| formula | case | method | remark | initial-state zinc 1s core-electron binding energy minus its mean value in the film without defects [eV] | initial-state zinc 1s core-electron binding energy minus that of the same atom without the defect [eV] |
|---|---|---|---|---|---|
| amorphous InGaZnO4 (a-InGaZnO4) | Zn atom (bonded to 4 O; 2.98 Å from the defect) at interstitial H (charge +1; as a hydroxyl; nearest metals Ga at 2.4 Å, Zn at 2.5 Å, Zn at 2.7 Å, Zn at 2.8 Å and Ga at 3.0 Å) | r²SCAN | not checked against measurements; a learned potential made the glass; without the cell's charged background, about 0.2 eV higher per unit of positive charge; with the core hole its sign may differ | 0.15 | 0.04 |